Calculated properties

monoclinic HfSnPtSe₆ (Cm); MACE-MPA-0+D3(BJ) (machine-learned potential); energy of formation: -0.68 eV/atom
SrIrGa3 (I4mm); SCAN; energy of formation: -0.61 eV/atom
orthorhombic Sn₂SeTe (Pmm2); optPBE-vdW; energy of formation: -0.37 eV/atom
orthorhombic WMoPt₂ (Pmmm); optPBE-vdW; energy of formation: -0.22 eV/atom
tetragonal CaZrIr₂ (P4/mmm); vdW-DF-cx (remark: doubtful: it includes the strain energy of another functional's geometry); energy of formation: -0.65 eV/atom
tetragonal SrNbIr₂Al (I4̄m2); DFT-LDA; energy of formation: -0.55 eV/atom
α-TiAu; GGA-PBEsol; energy of formation: -0.47 eV/atom
tetragonal TaNbWRu (P4mm); r2SCAN meta-GGA; energy of formation: -0.27 eV/atom
rhombohedral BaPt₃ (R3̄m); GGA-PBEsol; energy of formation: -0.57 eV/atom
tetragonal ZrWMo₂Si₈ (P4/mmm); rev-vdW-DF2; energy of formation: -0.41 eV/atom
NbSe (P-6m2); MS2; energy of formation: -0.62 eV/atom
Cs3LiMoWO8 (P3m1); GGA-PBEsol; energy of formation: -2.17 eV/atom
tetragonal Co₄Ni₂Al₅In (I4/mmm); PET-OMat-S (machine-learned potential); energy of formation: -0.46 eV/atom
cubic Sr₃PBr₃ (Pm3̄m); GGA-PBEsol; energy of formation: -1.92 eV/atom
tetragonal Sr₃AsClBr₂ (P4/mmm); PET-MAD-S 1.6 (machine-learned potential); energy of formation: -2.26 eV/atom
rhombohedral Ti₃Zr₃Au₂ (R32); HSE06 hybrid DFT (remark: doubtful: it includes the strain energy of another functional's geometry); energy of formation: -0.32 eV/atom
Ta3V2CN4 (P3m1); DFT-LDA; energy of formation: -1.27 eV/atom
tetragonal Fe₃GeAl₂ (P4/mmm); GGA-PBEsol; energy of formation: -0.31 eV/atom
orthorhombic Be₂CdS₂Se (Cmc2₁); DFT-LDA; energy of formation: -0.91 eV/atom
rhombohedral In₄AlN₂Sb₃ (R3m); r2SCAN+SOC; energy of formation: 0.08 eV/atom
trigonal Ge₄S₃SeTe₄ (P3m1); DFT-LDA (remark: doubtful: it includes the strain energy of another functional's geometry); energy of formation: -0.03 eV/atom
ZrCuSiAs-type LaZnAsO; r2SCAN+rVV10; energy of formation: -2.11 eV/atom
L21 VCo₂Al; SevenNet-0 (machine-learned potential); energy of formation: -0.43 eV/atom
trigonal Zr₂PtS₂Se₄ (P3m1); DFT-LDA (remark: doubtful: it includes the strain energy of another functional's geometry); energy of formation: -1.09 eV/atom